Simulation summary

| Formula | Symmetry | System | expt. | Method | Remark | Result |
|---|---|---|---|---|---|---|
| TiRh2 intermetallic | #194 | - | - | N12 | - | formation energy -0.67 eV per atom |
| CoGe2I6 | #12 | - | - | r2SCAN | doubtful | electron effective mass m* 4.54 m_e |
| Lu3InC2F4 | Cm | - | - | r2SCAN | - | softest optical mode frequency at q = 0 (negative if unstable) 78.86 cm-1; mean high-frequency relative permittivity 5.824; zero-frequency electronic refractive index (directional average) 2.413 |
| Mo2S2SeTe | #156 | - | - | rVV10 | without LO-TO splitting | maximum zone-center phonon frequency (no LO-TO splitting) 356 cm-1 |
| MgCN2 | #166 | +0.75% shear strain between [11-20] and [1-100] | - | HSE06 | - | calculated direct gap E_g,dir 5.862 eV; strain energy per atom 0.101 meV atom⁻¹; shear component of the stress tensor 0.395 GPa |
| bct Si | I4/mmm | - | Si (Fd-3m): density = 2.33 g/cm³ (bulk) | HSE06 | - | lattice parameter a 6.644 angstrom; c 3.837 angstrom; density 2.203 g cm⁻³; mean nearest-neighbour distance 2.340 angstrom; shortest bond length from Si to its first coordination sphere 2.340 angstrom; longest Si bond length in the first coordination shell 2.374 angstrom |
| Co2RhNi3Mg6 intermetallic | #71 | -1% biaxial strain in the (001) plane | - | r2SCAN | - | V/N 13.5 Å^3/atom |
| La2PdZnO6 | R-3 | - | - | RPA@r2SCAN | doubtful: it includes the strain energy of another functional's geometry | formation energy -2.37 eV per atom |
| ZrSnC2 | P3m1 | - | - | PBEsol | - | static dielectric constant ε_0 20.1 |
| Si5C | #119 | at 10 GPa | - | MEAM (force field) | - | V/N 15.5 Å^3/atom |
| TaRe2MoP4 (tantalum rhenium molybdenum phosphide) | #156 | - | - | PET-OMAD-S (machine-learned potential) | - | elastic constant C44 158.9 GPa; Poisson's ratio from the Hill-averaged bulk and shear moduli 0.331; longitudinal sound speed in the polycrystalline material 5.612 km s⁻¹; aggregate shear-wave velocity V_S 2.818 km s⁻¹; Debye temperature (elastic) 387.4 K |
| Rb2AlF6 (rubidium aluminum fluoride) | #164 | on the lattice of K2AlF6 | - | r2SCAN | without LO-TO splitting | maximum zone-center phonon frequency (no LO-TO splitting) 610 cm-1 |